Calculated properties

Q: What does PET-OMat-S (machine-learned potential) give for tetragonal AuNiPdTi [I-4m2, tetragonal]?
A: The VRH shear modulus G is 60.80 GPa, the Young's modulus (Voigt–Reuss–Hill average) is 163.3 GPa, the stiffness matrix element C11 is 213.2 GPa, the stiffness matrix element C12 is 164.5 GPa, the stiffness matrix element C13 is 141.0 GPa and the stiffness matrix element C33 is 239.9 GPa.

Q: What does r2SCAN meta-GGA give for orthorhombic ordered Mg0.25Zn0.75Se0.25Te0.75 [Pmm2, orthorhombic]?
A: The VRH shear modulus G is 22.83 GPa, the Young's modulus (Voigt–Reuss–Hill average) is 59.38 GPa, the polycrystalline Poisson's ratio ν (Hill average) is 0.300, the speed of sound (longitudinal, polycrystalline) is 3.974 km/s, the polycrystalline transverse sound velocity is 2.123 km/s and the θ_D from the mean sound velocity is 232.7 K.